Ga3P2As in Imm2; r²SCAN+D3(BJ); calculated band gap 1.58 eV
Ta3VSe10 in Pm, external pressure of 5 GPa; HSE06; calculated band gap 0.00 eV
SiPH6F, sheet; PBEsol; calculated band gap 4.89 eV
CdAl in R-3m; rSCAN; calculated band gap 0.00 eV
BiSbSeTe2 in Imm2, +1.5% uniaxial strain along [100]; PBE; calculated band gap 0.00 eV
MgGeO2 in Cmc21; HSE06@PBE; calculated band gap 2.71 eV
low clinoenstatite magnesium metasilicate; mBJ; calculated band gap 7.04 eV [measured: MgSiO3 (enstatite, Pbca): band gap = 8.8 eV (300 K, normal-incidence specular reflectance)]
BaSrHfSnO6 in Pmmm; HSE06; calculated band gap 4.77 eV
YAl3Ga2N6 in P3m1, -2.4% isotropic strain within the (0001) plane; PBEsol; calculated band gap 0.19 eV
Sc2GeSnO7 in Cm; HSEsol; calculated band gap 5.26 eV
InGa3P2As2 in Amm2; PBE+SOC; calculated band gap 0.66 eV
rock-salt AgBr in Fm-3m; GW (G0W0@PBE); calculated band gap 1.71 eV [measured: band gap = 2.68 eV]